Calculated properties

At the HSE06 ΔSCF on r²SCAN geometries level, a Zn atom (with a share of the trapped electrons; neighbours O at 2.00, 2.02 and 2.05 Å; nearest metal Zn at 2.53 Å; 1.69 Å from the defect) at an O vacancy (charge 0; the missing O was bonded to 1 Ga and 3 Zn; nearest metals Zn at 1.7 Å, Zn at 1.7 Å, Zn at 1.9 Å, Ga at 2.1 Å and Ga at 3.3 Å) in amorphous In-Ga-Zn oxide (In:Ga:Zn = 1:3:6) (remark: not checked against measurements; a learned potential made the glass) shows a ΔE$_B$(Zn 2p) with respect to the pristine-film Zn average of -0.13 eV.
According to PBEsol on HSE06 geometries, interstitial H next to interstitial H in cubic Y2O3 [Ia-3] (charge -1, spin 1/2, about C3 symmetry, nucleus: Y with 6 O at 2.29 Å and 1 H at 2.49 Å, 2.49 Å from the atom with the most spin) (remark: this charge is never the stable one; the isotropic part lacks core polarization) has a ⁸⁹Y isotropic hyperfine coupling constant of 4.99 MHz and an anisotropic ⁸⁹Y hyperfine parameter b (A∥ = a + 2b) of -0.38 MHz.
At the ωB97M-V/SMD//B3LYP-D4 level, attack of F⁻ in water that cleaves the Si–N bond at the Si(OH)-NH corner of a Si$_4$(NH)$_6$ cage (a model of silicon nitride with the other corners H-capped) (associative attack at 1 molar etchant, with 3 more water molecules included explicitly) (remark: this method missed its lab check; ωB97M-V's Si-N barriers are far below those from measured etch rates) shows a log₁₀(k$_{TST}$/s⁻¹) per bond (25 °C, [etchant] = 1 M) of 3.3 and a common logarithm of the per-bond second-order rate constant k$_2$ in L mol⁻¹ s⁻¹ (Eyring theory, 25 °C, infinite dilution) of 3.3.
According to r2SCAN, an O atom (bonded to 1 In and 3 Zn; 3.09 Å from the defect) at an O vacancy holding two H (charge +2; as one H on metal and a hydroxyl; the missing O was bonded to 4 Zn; nearest metals Zn at 1.7 Å, Zn at 2.0 Å, Zn at 2.2 Å, Zn at 2.6 Å and In at 3.1 Å) in indium zinc oxide (amorphous, 1 In per 5 Zn) (remark: such values missed their lab check; a learned potential made the glass; includes a lasting rearrangement of the glass) has a ¹⁷O quadrupolar coupling constant C_Q of 2.48 MHz and an asymmetry η$_Q$ of the quadrupole coupling tensor of 0.37.
According to harmonic transition-state theory on rev-vdW-DF2, the elementary step AlH(CH$_3$)$_2$* → Al(CH$_3$)$_2$* + H* on IrAl(110) (Al/Ir termination, Cl precoverage 7.8 nm⁻²) (1.02 nm² of surface per periodic cell) (remark: this method missed its lab check on clean surfaces' barriers; an adsorbed state may be short-lived; it may split as it lands; the saddle has no imaginary mode on a rigid slab; the layer rearranges into a higher form than its reference, and a lower one may exist; the saddle is mainly another motion than the bond's breaking) has a log10(k$_f$/s⁻¹) at 200 °C of 12.0, a log10(k$_f$/s⁻¹) at 300 °C of 12.1 and a log10(k$_f$/s⁻¹) at 400 °C of 12.1.
According to r2SCAN, the Mn interstitial in cuprite (Cu$_2$O) (remark: a lower state may be missing) has a number of unpaired electrons (q = +2) of 5 and a m$_{loc}$(Mn), q = +2, PAW-sphere projection of 4.31 Bohr magnetons.
At the rev-vdW-DF2 level, SiH$_2$I$_2$ adsorbate on the clean (110) surface of tantalum (coverage 0.81 per nm², reacted: split into SiH (on Ta), H (on Ta) and 2 × I (on Ta), 1 Si-H and 2 I-Si bonds opened) shows a shortest Si-Ta bond length between adsorbate and surface of 2.52 angstrom.
According to RPBE on r²SCAN geometries, Au diffusion via vacancies in NbSi$_2$ [P6$_2$22, hexagonal] (replacing niobium, with a niobium-site vacancy as its partner) (remark: the same calculation in r2SCAN missed its lab check; an upper bound) has a Q at fixed vacancy concentration of 4.52 eV.
According to HSE06, the N–O complex (N$_{\mathrm{C}}$–O$_{\mathrm{C}}$) in 4H-SiC (one C(h) and one C(k) site, total magnetic moment 1 μB in charge state 0 and 0 μB in charge state -1, metastable configuration for charge 0) (remark: one charge is never the lowest (negative U); it has rearranged away from the named sites; one vibration describes it poorly; from an extrapolated curve; such values missed their lab check) has a Huang–Rhys factor in charge state -1, starting from the geometry of charge state 0 of 26.
At the PBEsol on r²SCAN geometries level, Ir_i in amorphous La$_2$O$_3$ (defect charge 0, energetically preferred site of each cell, arithmetic mean over cells) (remark: not checked against measurements; a learned potential made the glass; charge or spin leaves the guest in some cells; the glass settled further in some cells) shows an incorporation energy with respect to bulk Ir of 2.30 eV and an incorporation energy relative to an isolated Ir atom of -6.07 eV.
At the r²SCAN on HSE06 geometries level, Sr on the Ga site in wurtzite GaN (charge 0, spin 1/2, about Cs symmetry, nucleus: Ga with 4 N at 1.93 to 1.95 Å, 4.61 Å from the atom with the most spin, mean of 2 alike) (remark: rough, as it's sensitive to the k-mesh; the isotropic part lacks core polarization; in a test radical the isotropic part was over 25% off the all-electron value) shows a ⁶⁹Ga isotropic hyperfine coupling of -5.83 MHz and an anisotropic part (A∥ − a$_{iso}$)/2 of the ⁶⁹Ga hyperfine interaction of 3.41 MHz.
According to ωB97M-V/SMD//B3LYP-D4, Si–O bond cleavage in water of the SiON model cluster Si(NH$_2$)$_2$(OH)–OSiH$_3$ by two equivalents of HF (associative mechanism, 3 additional explicit waters, preformed etchant complex at 1 mol/L) (remark: this method missed its lab check; probably overstates the barrier, as another protonated group would leave first) has an overall free-energy barrier ΔG‡ (25 °C, largest climb from the reactants or any earlier minimum, even an off-pathway one) of 86.5 kJ mol⁻¹ and a log10 of the reaction rate per bond in 1/s from the Eyring equation at 25 °C with the preassociated etchant complex at 1 M of -2.4.
According to B3LYP-D4/C-PCM, the aqueous cleavage of the Al-N bond of AlCl2(H2O)-NH2 (a cluster model of AlN) by HCl (3 further explicit waters, etchant at 1 mol/L, its parts already together, a path on which the metal first binds the new group) (remark: this method missed its lab check; the metal has fewer neighbors than in many solids, so may react far more easily than its film; the metal may hold too few waters; ωB97M-V's barriers on metals are below measured ones) has a G(top) − G(bottom) at 25 °C for the two points that set the ωB97M-V barrier of 82.6 kJ mol⁻¹.
At the rev-vdW-DF2 level, a 4-layer stack of WSi2N4 in AbBcBbA CaAbAaC AbBcBbA BcCaCcB stacking (site letters run upward through the stack, cations lowercase and anions uppercase) (remark: not checked against measurements) shows a distance between neighboring atomic planes at the interface of layers 1 and 2 from the bottom of 2.996 angstrom, a distance between neighboring atomic planes at the interface of layers 2 and 3 from the bottom of 2.996 angstrom and a distance between neighboring atomic planes at the interface of layers 3 and 4 from the bottom of 2.997 angstrom.
According to LAK on r²SCAN geometries, an O atom (bonded to 1 Ga and 2 Zn; to 1 In, 1 Ga and 1 Zn without the defect; 2.83 Å from the defect) at interstitial H (charge -1; as a hydroxyl; nearest metals Zn at 2.3 Å, Zn at 2.4 Å, Ga at 2.6 Å, Zn at 2.8 Å and Ga at 3.1 Å) in amorphous In-Ga-Zn oxide (In:Ga:Zn = 1:2:1) (remark: such values missed their lab check; a learned potential made the glass; metals trap two of the electrons, and in HSE06 such forms are almost never as stable as charge +1) has a ¹⁷O quadrupolar coupling constant C_Q of 5.06 MHz.
According to PBEsol, the band of the skeletal bend at C bonded to O and Ru (mixed with the skeletal bend at Ru bonded to seven C and O; the 3rd highest in wavenumber of 3 such; one mode per cell) at the reacting site before the step O-Ru(C5H5)(CO)2* + H2O → O-Ru(OH)(CO)2* + CpH (earlier: RuCpEt(CO)2 binds at O-H and loses Et as C2H6) on α-cristobalite SiO$_2$(101) surface with 4.9 single silanol groups per nm² (cell covering 1.6 square nanometres) (remark: not checked against measurements) has a surface-normal component of the infrared intensity per cell of 5.1 km/mol.
At the HSE06 level, a vacancy of Al in theta-Al2O3 [C2/m] (on the Al site with 4 O neighbours at a mean 1.77 Å, net spin 3 μB at charge +2 and 2 μB at charge +1) (remark: the same atoms are lower as another defect; the spin is unsure) shows a total mass-weighted distortion ΔQ (+2/+1) of 1.90 amu^½ Å and a peak atomic displacement for the +2/+1 charge-state pair of 0.20 angstrom.
According to PBE0-D3(BJ)/SMD//B3LYP-D4 with no outer waters, the substitution equilibrium [Si(C$_3$H$_2$O$_4$)(OH)$_4$]²⁻ + C$_3$H$_4$O$_4$ ⇄ [Si(C$_3$H$_2$O$_4$)$_2$(OH)$_2$]²⁻ + 2 H$_2$O in aqueous medium (ligand, in any protonation state: malonate) (remark: not checked against measurements, and ωB97M-V/SMD's mean absolute error on binding constants is 9.3 log units) has a log K$_{eq}$ at 25 °C of 6.2.
At the CCSD(T)//ωB97X-D3(BJ) level, gas-phase TaCl$_5$(AsH$_3$) fragmentation yielding TaCl$_5$ and AsH$_3$ (remark: not checked against measurements) shows a dissociation energy at 0 K of 0.48 eV.
According to binary-encounter-Bethe (BEB) theory on G0W0 levels//ωB97X-D3(BJ), gaseous SnHMe (name: hydrido(methyl)tin) (remark: this method missed its lab check) has a peak electron-impact total ionization cross section (TICS) of 8.72 Å².
At the r²SCAN+rVV10 level, a short-circuited bottom SrRuO$_3$(001) (SrO-terminated) / tetragonal P4mm PbTiO$_3$(001) / top SrVO$_3$(001) (SrO-terminated) capacitor (17 cation planes thick, ending in TiO2, cubic perovskite SrRuO3 and cubic perovskite SrVO3 strained to fit the film, abrupt single-domain model, polarized away from the top interface) (remark: the same calculation in HSE06 missed its lab check; carriers spilled into the film in r2SCAN+rVV10, so barriers and fields reflect a pinned band edge, not the interface) shows an E$_C$ − E$_F$ at the interface that the polarisation points away from of 0.98 eV, an electron injection barrier at the electrode to which the polarization points of -0.29 eV, a p-type SBH (polarization away from the interface) of 0.98 eV and a hole Schottky barrier height with polarization pointing toward the interface of 2.25 eV.
At the RPBE on r²SCAN geometries level, Cd diffusion via vacancies in CoSi$_2$ [Fm$\bar{3}$m, cubic] (replacing silicon, with a silicon-site vacancy as its partner) (remark: not checked against measurements; a structure wasn't relaxed in its final electronic state; the host rearranges differently round the pair and the lone vacancy) shows a vacancy–solute binding energy, positive for attraction of 0.88 eV.
At the ωB97X-D3(BJ) level, the transition state of the gas-phase reaction RuCp2 + Si(NH2)(OSiH3)3 → Ru(NH2)Cp + Si(OSiH3)3(cyclo[CHCHCHCHCH]) (singlet path, step 2 of 2; second reactant: a molecular model of an amino group on oxide; surface modeled: silicon oxynitride) (remark: another of the model's groups binds in the highest saddle, which may lie too low) shows a scissile Ru–C bond distance of 2.17 angstrom, a Ru-C Mayer bond order (bond broken by the reaction) of 1.22, a scissile Si–N bond distance of 2.87 angstrom, a Si-N Mayer bond order (bond broken by the reaction) of 0.05, a r_Ru–N (bond formed during the reaction) of 2.07 angstrom and a Mayer bond order of the new Ru–N bond made by the reaction of 0.66.
At the harmonic transition-state theory on r²SCAN+rVV10//rev-vdW-DF2 level, the dissociation of adsorbed CH$_3$OH into adsorbed CH$_2$OH and H on Ir(100) (remark: the same calculation in rev-vdW-DF2 missed its lab check on barriers) shows a log10(k$_f$/s⁻¹) at 200 °C of 8.2, a log10(k$_f$/s⁻¹) at 300 °C of 8.8, a log10(k$_f$/s⁻¹) at 400 °C of 9.3, a log10 of the backward rate constant in site⁻¹ s⁻¹ at 300 °C and unit coverages of 3.4 and a log10 of the reaction probability per gas-surface collision at 300 °C of -0.2.